Simulation summary

Calculations on ordered Ba$_{0.5}$Sr$_{0.5}$Zr$_{0.5}$Ti$_{0.5}$O$_{3}$ [F$\bar{4}$3m] with B3LYP (remark: doubtful: it includes the strain energy of another functional's geometry) yield an energy of mixing from Ba2ZrTiO6 and Sr2ZrTiO6 in the Fm-3m structure of 4.596 meV/atom.